DFT results

| Formula | Space group | Case | observed | Method | Result |
|---|---|---|---|---|---|
| ordered CuGa₀.₅Al₀.₅O₂ | No. 164 | (112̄0) face, 7.4 Å film | - | GGA-PBEsol | EA 3.92 eV |
| ordered In₀.₅Ga₀.₂₅Al₀.₂₅N | No. 8 | Si substituting for Ga, 25% Si | - | r²SCAN | calculated widest DOS gap near the Fermi level EF 1.149 eV; calculated energy of the lowest unoccupied state relative to the highest occupied state 0.000 eV |
| Al₃Ag | No. 221 | - | - | GGA-PBE | density of states N(E) averaged over approximately EF ± 0.4 eV 0.375 states/eV per atom |
| PbSb2O6-type calcium metaantimonate | - | - | band gap = 3.6 eV (layered structure) | r2SCAN+D3(BJ) | calculated widest DOS gap near the Fermi level EF 3.661 eV; calculated energy of the lowest unoccupied state relative to the highest occupied state 3.661 eV |